DFT results

Measurements on undoped ZrS3 (monoclinic, P21/m) find an optical gap of 2.17 eV (single crystal, optical transmission). The point defect Pb_{Zr} in ZrS3 (space group P2_1/m) (1 in 8) was studied in DD-r2SCANH (remark: doubtful), where its computed largest eigenvalue gap in the neighborhood of the Fermi level equals 1.084 eV.